Simulation summary

Within r²SCAN+rVV10, the etch step *NH + HCl(g) → Cl (on 2 Mo) + *NH-H (HCl splitting its H-Cl bond; once the site has reacted with 1 HCl) on adsorbate-free β-Mo2N(001) (1.44 nm² cell) (remark: r2SCAN+rVV10's magnetism here may be an artefact; the saddle covers only a later part of the step; the surface is metastable, as it has a lower form) is found to have a q_Bader(N, reacting atom) at the TS of -1.25 e, a q_Bader(Mo, reacting atom) at the TS of 0.88 e, a q_Bader(Cl, reacting atom) at the TS of -0.65 e and a q_Bader(H, reacting atom) at the TS of -0.07 e.
The reaction C3H8(g) → CH(CH3)2* + H* (dissociative adsorption; CH(CH3)2 goes to the Al adatom and H to the N rest atom) at an adatom and the nearest rest atom (bare Al and bare N) on clean AlN(000-1) surface with aluminum adatoms in a (2×2) arrangement (1.00 nm² cell) was studied in r²SCAN+rVV10, where its Bader charge of reacting N (TS) equals -2.28 e, its Bader charge of reacting Al (TS) equals 2.43 e, its Bader charge of reacting C (TS) equals -0.36 e and its Bader charge of reacting H (TS) equals 0.38 e.
The reaction N-H* + SiHMe3 → N-SiMe3* + H2 (first ligand exchange) on β-phase Si3N4(0001) at coverages of 6.0 NH2 nm⁻² and 6.0 NH nm⁻² (1.50 nm² cell) was studied in r²SCAN+rVV10 (remark: charges from the smooth valence density), where its Bader partial charge q of the N reaction center in the transition state equals -1.89 e and its Bader partial charge q of the Si reaction center in the transition state equals 2.81 e.